DFT results

With HSE03, we obtain for perovskite RbCaH3 (biaxially strained by +2.4% in the (001) plane) (remark: doubtful) a hole mass (harmonic mean over directions) of 1.931 m_e.
Calculations on GaAl2BN4 (Imm2) with GGA-PBEsol yield a hole mass (harmonic mean over directions) of 1.354 m_e.
Calculations on ZnSiPSb (Cc) (on the lattice of ZnSiPAs) with LDA yield a hole mass (harmonic mean over directions) of 0.200 m_e.
Calculations on NaLiGeTeO6 (R3) with r²SCAN (remark: doubtful) yield a hole mass (harmonic mean over directions) of 4.851 m_e.
With mBJ, we obtain for Mg4SSe2Te (Ama2) a hole mass (harmonic mean over directions) of 0.653 m_e and a median energy of the optical transitions of 6.983 eV.
Calculations on Ga2Si2O7 (C2/m) (-1.2% uniaxial deformation along [001]) with LDA yield a hole mass (harmonic mean over directions) of 1.526 m_e.
Calculations on SrS3 (Aea2) with r²SCAN yield a hole mass (harmonic mean over directions) of 0.749 m_e.
Calculations on C8H7BrS2 (P-1) with TASK (remark: doubtful) yield a hole mass (harmonic mean over directions) of 2.702 m_e.
Calculations on C4Cl3CoO4Si (R3) (at 4.5 GPa) with r2SCAN+D3(BJ) (remark: doubtful) yield a hole mass (harmonic mean over directions) of 5.437 m_e.
Calculations on TlSeO2F (P21/m) with r²SCAN yield a hole mass (harmonic mean over directions) of 1.913 m_e.
Calculations on C2H3N (P21/c) (at 1.5 GPa) with r2SCAN+D3(BJ)-ATM (remark: doubtful) yield a hole mass (harmonic mean over directions) of 3.819 m_e.
Calculations on BiNbO4 (I41/amd) with MS0 yield a hole mass (harmonic mean over directions) of 0.620 m_e.
With LDA, we obtain for TeO2 (C2/c) a hole mass (harmonic mean over directions) of 0.973 m_e.
With rVV10, we obtain for C24H20Si (P-421c) a hole mass (harmonic mean over directions) of 2.679 m_e.
Calculations on Ba4AsTe2I (I4/mmm) (with the lattice vectors of Ba4SbTe2I) with LAK yield a hole mass (harmonic mean over directions) of 0.643 m_e.
Calculations on C7H11NO5 (P-1) (uniaxially strained by +2% along [010], zero transverse strain) with r²SCAN (remark: doubtful) yield a hole mass (harmonic mean over directions) of 6.820 m_e.
Calculations on ZnCN2 (P63/mmc) with LDA (remark: doubtful) yield a hole mass (harmonic mean over directions) of 1.269 m_e.
With mBJ, we obtain for Ca2AlTaO6 (Fm-3m) (with the lattice vectors of Sr2AlTaO6) (remark: doubtful) a hole mass (harmonic mean over directions) of 1.341 m_e.
Calculations on antifluorite Mg2C (biaxially strained by -2.25% in the (001) plane) with optB88-vdW yield a hole mass (harmonic mean over directions) of 0.665 m_e.
With rVV10, we obtain for C6H6I2N2O (P-1) (remark: doubtful) a hole mass (harmonic mean over directions) of 3.856 m_e.
Calculations on RbKBa2Sb2 (P-6m2) with r²SCAN yield a hole mass (harmonic mean over directions) of 0.208 m_e.
Calculations on C10H6Cl6N2O2 (P-1) with r2SCAN+D3(BJ) (remark: doubtful) yield a hole mass (harmonic mean over directions) of 4.817 m_e.
With GGA-PBEsol, we obtain for Na3AuS2 (R32) a hole mass (harmonic mean over directions) of 1.558 m_e.
Calculations on Ba2GeF8 (C2/m) with r²SCAN (remark: doubtful) yield a hole mass (harmonic mean over directions) of 2.846 m_e.
Calculations on Mg3ZnSTe3 (R3m) with r²SCAN yield a hole mass (harmonic mean over directions) of 0.465 m_e, a shear modulus (Hill average) of 17.13 GPa, a Young's modulus (Hill average) of 45.56 GPa, an elastic constant C11 of 72.86 GPa and an elastic constant C12 of 35.58 GPa.
With SCAN, we obtain for CdMgSe2 (P3m1) a hole mass (harmonic mean over directions) of 0.498 m_e.
Calculations on KNCO (R3m) with mBJ (remark: doubtful) yield a hole mass (harmonic mean over directions) of 4.945 m_e.
With rVV10, we obtain for C6H14O5 (C2) (at 3 GPa) (remark: doubtful) a hole mass (harmonic mean over directions) of 2.194 m_e.
Calculations on Mg2RuH6 (Fm-3m) with MS2 (remark: doubtful) yield a hole mass (harmonic mean over directions) of 9.283 m_e.
Calculations on NaAu3ZrTe4 (P-42m) with r²SCAN yield a hole mass (harmonic mean over directions) of 0.555 m_e.
With HLE16, we obtain for ordered Ge0.75Si0.25C (P-6m2) (+1% uniaxial deformation along [11-20]) a hole mass (harmonic mean over directions) of 0.951 m_e.
Calculations on Cu4Zn2SiGeS8 (Amm2) with GGA-PBEsol yield a hole mass (harmonic mean over directions) of 0.371 m_e.